Calculated properties

RPBE run on H diffusion along the coincidence interface of Ru(0001) with Ti(0001), 16:13 surface unit cells, twist angle 13.9°, in-plane strain in Ti of 2.2% and 2.2% (remark: the same calculation in r2SCAN missed its lab check; an idealized interface; the defect probably lies lower away from the interface) finished: relative energy of interstitial H, referenced to the most stable H state there = 0.00 eV